r2SCAN meta-GGA run on LiNiB6 (space group Cmce), no spin finished: atomic volume = 8.0 A^3/atom
r²SCAN+rVV10 run on LaBiSbO6 (space group #14) finished: atomic volume = 13.8 A^3/atom
r²SCAN+rVV10 run on RuAu3P3 (space group P21/c) finished: atomic volume = 16.6 A^3/atom
r2SCAN meta-GGA run on ZrFe3Co8Al4 (space group #221) finished: atomic volume = 11.9 A^3/atom
r²SCAN+rVV10 run on PdCu2Bi (space group #225) finished: atomic volume = 16.0 A^3/atom
r2SCAN meta-GGA run on Nb2Mn3Si (space group #194) finished: atomic volume = 13.7 A^3/atom
r2SCAN meta-GGA run on Ba2PdThO6 (space group R-3) finished: atomic volume = 15.4 A^3/atom
r2SCAN meta-GGA run on MnFe3PtB4 (space group #105) finished: atomic volume = 9.1 A^3/atom